Simulation summary

formula & case & theory & remark & E$_{diss}$ at 0 K [eV] \\
\hline
NO⁻ loss from Ir(CO)(NO)⁻ to form Ir(CO) in the gas phase & - & ωB97M-V//ωB97X-D3(BJ) & not checked against measurements; unsure, as CCSD(T) disagrees; the double hybrid and the other functionals disagree; spin-contaminated & 3.46 \\
gas-phase dissociation AlH(OiPr)⁻ → Al(OiPr) + H⁻ & - & ωB97M-V//ωB97X-D3(BJ) & not checked against measurements & 1.77 \\
gas-phase dissociation EtNH2⁺ → CH3CHNH2⁺ + H & parent molecule: ethylamine & ωB97M-V//ωB97X-D3(BJ) & not checked against measurements & 0.75 \\
Zn(NC$_4$H$_8$)⁺ + Cl dissociation pathway of isolated ZnCl(NC$_4$H$_8$)⁺ & ligand: pyrrolidino & ωB97M-V//ωB97X-D3(BJ) & not checked against measurements & 4.05 \\
dissociation of WSCl$_3$⁻ into WSCl$_2$ and Cl⁻ in the gas phase & - & ωB97M-V//ωB97X-D3(BJ) & not checked against measurements; a ground state's spin is unsure & 2.81 \\
gas-phase dissociation TaCl5(PMe3)⁻ → TaCl5⁻ + PMe3 & - & ωB97M-V//ωB97X-D3(BJ) & not checked against measurements; far from the other functionals & 1.06 \\
the gas-phase dissociation GaMe(OiPr)⁺ → Ga(OiPr) + CH3⁺ & - & ωB97M-V//ωB97X-D3(BJ) & not checked against measurements & 4.26 \\
OH elimination from gaseous AsH$_2$(OH)⁺ yielding AsH$_2$⁺ & - & ωB97M-V//ωB97X-D3(BJ) & not checked against measurements & 3.12 \\
NH$_3$ elimination from gaseous TiCl$_3$(NH$_3$)⁺ yielding TiCl$_3$⁺ & - & ωB97M-V//ωB97X-D3(BJ) & not checked against measurements; unsure, as CCSD(T) disagrees & 2.85 \\
the gas-phase dissociation PtOCl2⁺ → PtOCl + Cl⁺ & - & ωB97M-V//ωB97X-D3(BJ) & not checked against measurements; a ground state's spin is unsure; spin-contaminated & 5.03 \\
the gas-phase dissociation FeCp(NH2)⁻ → Fe(NH2)⁻ + Cp & - & ωB97M-V//ωB97X-D3(BJ) & not checked against measurements & 3.25 \\
gas-phase dissociation GaH3(OH2)⁺ → GaH3⁺ (as loosely held pieces) + H2O & - & ωB97M-V//ωB97X-D3(BJ) & not checked against measurements & 1.49 \\